rev-vdW-DF2 gives adsorbed HCO on Ru(0001) with preadsorbed PF$_{3}$ at 2.9 per nm² (1.02 nm² cell) a minimum bond length from adsorbed-species carbon to surface ruthenium of 2.01 Å, a minimum bond length from adsorbed-species oxygen to surface ruthenium of 2.14 Å, a C–H bond length in the adsorbate of 1.11 Å and a C–O bond length in the adsorbate of 1.33 Å.